DFT results

formula  space group  system  functional  result  measured
tetragonal FeIr₈  No. 139  (411) surface  DFT (r2SCAN)  work function φ 5.26 eV  -
tetragonal Ge₅SbTe₄  No. 139  -  r2SCAN+rVV10  volume per atom 25.5 Å³/atom  -
cubic Rb₄B₆Sb₁₁  No. 196  -  hybrid DFT (HSE06)  magnetization M 0.00 μB/atom  -
rhombohedral PbHfTiSnO₆  No. 160  -  DFT (r2SCAN)  K_0 128 GPa  -
Sc3CS2  C2/m  spin-orbit: if heavy  DFT (r2SCAN)  line resistivity at 8 nm linewidth and 300 K (square cross-section, r2SCAN with any spin-orbit coupling correction) 38.4 μΩ cm  -
Ge2As2S7  Pc  -  Meep, on r2SCAN with the gap of HSE06  wire grid polarizer contrast ratio at 193 nm 43.7 dB; wire-grid polarizer transmittance at 193 nm 27 %  -
tetragonal La₂Zn₃Al₅  No. 99  NM calculation  DFT (r2SCAN)  formation energy -0.50 eV atom⁻¹  -
Bi2ZnO6  P42/mnm  temperature: 300, grain: 50  Boltzmann equation in r2SCAN  ⟨Γ/ω⟩ (phonon BTE, r2SCAN, 300 K) 1.84 %; off-diagonal share of the lattice thermal conductivity at 300 K from r2SCAN Boltzmann transport 4.41 %  -
AcMgCdAl2  P42/mmc  spin-orbit: if heavy  the Boltzmann equation for a metal (on r2SCAN's electron-phonon coupling, with PBEsol's spin-orbit correction)  phonon-limited electrical resistivity at 300 K (r2SCAN, including any spin-orbit correction) 17.29 μΩ cm; r2SCAN electron-phonon resistivity at 300 K in the lowest-resistivity direction, including any SOC correction 15.25 μΩ cm; maximum-to-minimum directional resistivity ratio from r2SCAN with any spin-orbit coupling correction 1.55; electron λ_mfp (300 K, r2SCAN, any SOC correction applied) 15.0 nm; electron transport relaxation time τ_tr at 300 K (Drude model, r2SCAN, incl. any SOC correction) 18.1 fs; line resistivity at 8 nm linewidth and 300 K (square cross-section, r2SCAN with any spin-orbit coupling correction) 43.0 μΩ cm  -
stannite-type Cu₂ZnGeS₄  -  -  hybrid DFT (HSE06)  calculated VBM–CBM gap 1.70 eV  band gap 2.25 eV (stannite, 300 K, direct)
YTa2O5N  P21  -  DFT (r2SCAN)  formation energy -3.05 eV atom⁻¹  -
Sc2GeS5  P-1  (110) surface  DFT (r2SCAN)  surface energy per unit area 0.43 J m⁻²  -